Computed values

bcc W(110) on top of Cu3NbSe4(100) by r²SCAN+rVV10 with HSE06 band edges (remark: this method failed a lab check: a barrier's change between two metals on one substrate) → φ_Bn 1.10 eV, φ_Bp 1.05 eV
ZrSiS(001) grown on ZnGa2Se4(001) by r²SCAN+rVV10 → shortest distance across the interface 2.34 Å, interface dipole barrier -1.25 eV
HfMo2(111) grown on InSb(111)A by r²SCAN+rVV10 → shortest distance across the interface 2.79 Å
PtO2 on WSi2N4 by r²SCAN+rVV10 with HSE06 band edges → CBM of PtO2 relative to WSi2N4 -1.828 eV
Fe(110) on YF3(111) (β-YF3 structure) by r²SCAN+rVV10 with HSE06 band edges → φ_Bn 3.85 eV
Ta5Si3 contact to AlGaN2(000-1) by r²SCAN → energy per unit interface area 2.09 J/m^2
junction between Ba0.5Ca0.5TiO3 and YSc0.5In0.5O3 (substrate: Ba0.5Ca0.5TiO3(001)) by a dielectric-dependent hybrid + spin-orbit coupling → VBM of Ba0.5Ca0.5TiO3 relative to YSc0.5In0.5O3 0.312 eV, theoretical E_g(Ba0.5Ca0.5TiO3) 3.390 eV, theoretical E_g(YSc0.5In0.5O3) 6.551 eV
Sr2PdO3(001) grown on BaMg2Sb2(0001) by r²SCAN+rVV10 → separation work 1.27 J/m^2, shortest distance across the interface 1.98 Å, interface dipole barrier -1.49 eV
In2Se3-oct/GaTe bilayer by r²SCAN+rVV10 with HSE06 band edges (remark: this method failed a lab check: barrier for holes) → VBM of GaTe relative to In2Se3-oct 0.908 eV
ZrAl3(001) grown on MoSe2(0001) by r²SCAN+rVV10 (remark: this method failed a lab check: work of separation) → separation work 0.83 J/m^2
TaB2(10-12) grown on SrTe(100) by r²SCAN+rVV10 → shortest distance across the interface 2.79 Å, interface dipole barrier 1.20 eV
P2/c InNbO4(010) on I4/mmm Ba2HfS4(001) by r²SCAN+rVV10 → separation work 1.29 J/m^2, shortest distance across the interface 2.55 Å, interface dipole barrier 1.56 eV
largely disordered PtZr on amorphous Al2O3 by r²SCAN (remark: a learned potential made the glass) → vacuum work function of the electrode cleaved from the insulator 3.424 eV, work of separation W_sep without relaxation 3.594 J/m^2
CaH2(011) on top of cubic La2O3(110) by r²SCAN+rVV10 with HSE06 band edges → VBM of CaH2 relative to La2O3 0.99 eV, CBM of CaH2 relative to La2O3 0.21 eV
interfacial aluminum impurity on silicon lattice sites, NiSi(100) on Si(111), areal density 1.3 × 10¹⁴ cm⁻² by HSE (remark: the contact is strongly strained; an idealized interface; the same calculation in r2SCAN failed its lab check) → relative energy E_rel on an interior Si lattice site (main interface site taken as zero) 1.79 eV, relative energy (Si site in the 3rd Si atomic layer vs. main interface site) 0.99 eV, energy change on moving the impurity from the main interface site to the Si site in the second atomic layer of NiSi 0.00 eV, relative energy ΔE at the substitutional Si site in the third atomic layer of NiSi (main interface site taken as zero) 0.12 eV, E_rel (Si site, NiSi interior, main interface site = 0) 0.44 eV
KI(100) grown on Si(100) by r²SCAN+rVV10 → separation work 0.27 J/m^2, shortest distance across the interface 2.66 Å, interface dipole barrier -1.09 eV